compound	method	remark	E$_{ads}$(½ O$_2$) at the deepest site [eV]	ΔE$_{trap}$ at the deepest site (relative to a pristine-sheet adatom, negative if trapped) [eV]
one O atom on free-standing monolayer h-BN, four-atom hole around one N (that N and its three neighbours removed)	HSE06-D3(BJ) on r2SCAN+rVV10 geometries	barely checked against measurements; bonds of the sheet break open	-2.20	-3.49